DFT results

Within optB88-vdW//r2SCAN+rVV10, the reaction Si-H* + HfCp2Me2 → Si-Me* + HfH(C5H5)2Me (HfCp2Me2 = bis(cyclopentadienyl)dimethylhafnium) on silicon (100) surface, 2×1 dimer reconstruction, with one hydrogen atom on each dimer atom (A = 1.18 nm² per cell) (remark: r2SCAN+rVV10 missed its lab check on barriers) is found to have an activation barrier relative to the adsorbed state of 1.12 eV and an apparent activation energy relative to the separated reactants of 0.41 eV.